Simulation summary

EV93 gives chalcopyrite MgSiAs2 (I-42d) (+5.4% shear strain between [001] and [100]) a direction-averaged optical dielectric constant of 9.025 and a directionally averaged long-wavelength refractive index of 3.004. PBEsol predicts that In2S2Se (Cc) (remark: doubtful) has a direction-averaged optical dielectric constant of 6.821 and a directionally averaged long-wavelength refractive index of 2.612. PBEsol gives SnHg2MgTe4 (I-4) (remark: doubtful) a direction-averaged optical dielectric constant of 11.81 and a directionally averaged long-wavelength refractive index of 3.437. N12 gives MgBeZnSe3 (P3m1) (+3.6% shear strain between [1-100] and [0001]) a direction-averaged optical dielectric constant of 5.841 and a directionally averaged long-wavelength refractive index of 2.417. PBEsol predicts that Cu2AlGaCl8 (C2) has a direction-averaged optical dielectric constant of 3.244 and a directionally averaged long-wavelength refractive index of 1.801. PBEsol predicts that ZrGeO4 (Cmmm) has a direction-averaged optical dielectric constant of 4.937 and a directionally averaged long-wavelength refractive index of 2.222. PBEsol gives Mg2Zn2CdO5 (Cm) (remark: doubtful) a direction-averaged optical dielectric constant of 4.485 and a directionally averaged long-wavelength refractive index of 2.118. LDA predicts that NaBaTeF (P4/nmm) has a direction-averaged optical dielectric constant of 4.688, a directionally averaged long-wavelength refractive index of 2.165 and a Δn (ne − no) of -0.129. LDA predicts that Ba6HfO8 (Fm-3m) has a direction-averaged optical dielectric constant of 3.966, a directionally averaged long-wavelength refractive index of 1.992 and a Δn (ne − no) of 0.000. PBEsol predicts that RbAsF4 (C2) has a direction-averaged optical dielectric constant of 2.205 and a directionally averaged long-wavelength refractive index of 1.485. PBEsol predicts that InGa4P5 (R3m) (uniaxial strain ∥ [0001]: -1%) (remark: doubtful) has a direction-averaged optical dielectric constant of 10.83 and a directionally averaged long-wavelength refractive index of 3.291. SG4 predicts that BaSr2CaSeS3 (Pm) has a direction-averaged optical dielectric constant of 5.110 and a directionally averaged long-wavelength refractive index of 2.260. LDA gives Na2PbI4 (Cmmm) (remark: doubtful) a direction-averaged optical dielectric constant of 4.370 and a directionally averaged long-wavelength refractive index of 2.090. PBEsol gives AlInSSe2 (Cc) a direction-averaged optical dielectric constant of 6.514 and a directionally averaged long-wavelength refractive index of 2.552. PBEsol predicts that Si2GeO6 (Cc) has a direction-averaged optical dielectric constant of 2.673 and a directionally averaged long-wavelength refractive index of 1.635. PBEsol predicts that Sr3Ca3SiS8 (R-3m) (remark: doubtful) has a direction-averaged optical dielectric constant of 5.007 and a directionally averaged long-wavelength refractive index of 2.238. r²SCAN predicts that BaInGaTe4 (P-42m) (remark: doubtful) has a direction-averaged optical dielectric constant of 7.226 and a directionally averaged long-wavelength refractive index of 2.688. r2SCAN+D3(BJ) predicts that Cd6HfO8 (Fm-3m) (remark: doubtful) has a direction-averaged optical dielectric constant of 4.913 and a directionally averaged long-wavelength refractive index of 2.216. r²SCAN gives HP-Bi2O3 (under biaxial strain of +0.8% in the (0001) plane) a direction-averaged optical dielectric constant of 6.271, a directionally averaged long-wavelength refractive index of 2.504 and a Δn (ne − no) of 0.046. In experiments on unstrained Bi2O3 (P21/c), the refractive index is 2.45 (at 589 nm). PBEsol predicts that CsRb3Sr2Ca2As4 (Fmm2) (P = 1 GPa) (remark: doubtful) has a direction-averaged optical dielectric constant of 6.144 and a directionally averaged long-wavelength refractive index of 2.479. PBEsol predicts that RbKPdBrCl3 (Pm) has a direction-averaged optical dielectric constant of 2.884 and a directionally averaged long-wavelength refractive index of 1.698. EV93 gives BaCa2Bi2 (P-3m1) a direction-averaged optical dielectric constant of 8.793 and a directionally averaged long-wavelength refractive index of 2.965. r²SCAN gives Ta2O5 (Cmmm) (under biaxial strain of +0.8% in the (010) plane) a direction-averaged optical dielectric constant of 4.931 and a directionally averaged long-wavelength refractive index of 2.221. Experiment gives unstrained Ta2O5 (phase not stated) an electronic permittivity of 4.84 (refractive index squared) and a refractive index of 2.24 (single crystal, at 514.5 nm). r2SCAN+D3(BJ) predicts that La2YLuO6 (P-6m2) has a direction-averaged optical dielectric constant of 3.409, a directionally averaged long-wavelength refractive index of 1.846 and a Δn (ne − no) of 0.233.